1. BaSrPdAg₃Ga₄ (I2₁2₁2₁), ε_[001] = +4.5%, uniaxial: HSE computed band gap 0.00 eV
2. FrKMnF₅ (Pmmm): HSE transverse speed of sound in a polycrystal 1.430 km/s, elastic Debye temperature 174.4 K
3. ZrTaSn₂S₈ (P2/m): PET-OMat-S (machine-learned potential) (remark: doubtful: it includes the strain energy of another functional's geometry) energy of formation -0.79 eV per atom
4. C₂₀H₂₀S₂ (P-1): r²SCAN (remark: doubtful) hole mass (harmonic mean over directions) 3.887 m_e
5. Sr3LaRuZnO8 (Amm2), +0.8% biaxial strain in the (100) plane: HSE net moment 0.21 μB per atom
6. Co₃Pt₈ (C2/m), same cell size and shape as Co₃Ni₈: SOGGA density of states within about 0.4 eV of the Fermi level 1.064 states/eV per atom, spin polarisation near the Fermi level -2.71 %, largest spin moment on one atom 1.189 μB
7. CSe₂ (Pna2₁): HSE (remark: doubtful: it includes the strain energy of another functional's geometry) energy of formation 0.72 eV per atom
8. ScCrW₄ (Cm), under 1.5 GPa: HSE volume 15.7 Å³ per atom
9. Zr3Nb3Ir2 (Pmm2): HSE volume 18.1 Å³ per atom
10. Nb6NiAg (Pm-3): r²SCAN Poisson's ratio (Hill average) 0.320, longitudinal speed of sound in a polycrystal 5.635 km/s, transverse speed of sound in a polycrystal 2.898 km/s, elastic Debye temperature 375.4 K
11. LaSiBi₂ (P4/mmm): LDA (VWN) (remark: doubtful) density of states within about 0.2 eV of the Fermi level 0.691 states/eV per atom, mean Fermi velocity 6.271 10⁵ m/s
12. TiRh₄Al₅ (P4/mmm): rSCAN density of states within about 0.2 eV of the Fermi level 0.324 states/eV per atom
13. KSmSe₂ (R-3m), ε_[11-20] = -2%, uniaxial: GGA-PBEsol density of states within about 0.2 eV of the Fermi level 2.179 states/eV per atom, mean Fermi velocity 0.538 10⁵ m/s, spin polarisation near the Fermi level 99.96 %, largest spin moment on one atom 5.199 μB, energy relative to the unstrained cell 1.457 meV/atom, uniaxial stress, positive in tension -0.851 GPa
14. CdHgOTe (P-4): HSE computed band gap 0.00 eV
15. Nb₄HgAlC₂ (P-6m2): r²SCAN reflectance at 589 nm 45.87 %, refractive index at 589 nm 3.263, extinction coefficient at 589 nm 2.437, refractive index at 193 nm 1.998, extinction coefficient at 193 nm 2.279
16. CoPdPt (Imm2): EAM (force field) lowest optical phonon at the zone centre (negative if imaginary) 110.0 cm⁻¹
17. PbHgSeTe (P3m1): GGA-PBEsol volume 36.4 Å³ per atom
18. O (P4₂/mnm), under 3 GPa: rVV10 largest spin moment on one atom 0.812 μB
19. BaSrFe₂O₆ (P4/mmm), strained +2.25% in shear between [001] and [100]: r²SCAN net moment 0.78 μB per atom
20. CaRhFeAsP (Imm2): DFT-LDA (remark: doubtful: it relaxed to a cell whose proportions differ from the given one's by over 8%) volume 15.3 Å³ per atom
21. Au₂CdGeS₄ (Pmn2₁), -1.6% equibiaxial strain in (100): r²SCAN mean electron mass 0.56 electron masses
22. InAgO (Cmme), at 2.5 GPa: GGA-PBEsol density of states within about 0.4 eV of the Fermi level 0.130 states/eV per atom
23. NaFeClBr3 (P1): GGA-PBEsol volume 34.1 Å³ per atom
24. MgCd₅SeTe₅ (P3m1), same cell size and shape as MgZn₅SeTe₅: r²SCAN computed smallest direct gap 1.599 eV
25. La₄IrSeS₂ (P2/m), ε_[001] = +1.2%, uniaxial: r²SCAN volume 27.2 Å³ per atom
26. ordered PbS₀.₅Se₀.₅, nanosheet: DFT-LDA computed band gap 1.23 eV
27. ScSiGeTaO₈ (I-4m2), under biaxial strain of +2.4% in the (001) plane, other dimensions fixed: B3LYP computed smallest direct gap 5.766 eV
28. TaMo₂S₃Se₃ (Cm): r²SCAN+D3(BJ) lattice constant a 12.62 Å, lattice constant b 3.301 Å, lattice constant c 9.795 Å, density 6.657 g/cm³, mean distance to the nearest neighbour 2.461 Å, β of the conventional cell 120.4 °
29. murchisite (Cr₅S₆) (P-31c): OFR2 (remark: not the ground state) net moment 1.59 μB per atom [measured: saturation moment per atom 0.05 μB (ordered NiAs type, maximum value, in ferrimagnetic state above 158 K)]
30. VIrCoGa (F-43m): AM05 density of states within about 0.2 eV of the Fermi level 0.592 states/eV per atom, mean Fermi velocity 1.717 10⁵ m/s, spin polarisation near the Fermi level 90.67 %, largest spin moment on one atom 1.333 μB
31. Yb₂PdPtSb₂ (P-4m2): SevenNet-l3i5 (machine-learned potential) elastic constant C44 24.70 GPa, Poisson's ratio (Hill average) 0.346, longitudinal speed of sound in a polycrystal 3.267 km/s, transverse speed of sound in a polycrystal 1.584 km/s, elastic Debye temperature 183.1 K
32. TlVN₂ (Fd-3m): B3LYP (remark: without LO-TO splitting) top optical phonon 1081 cm⁻¹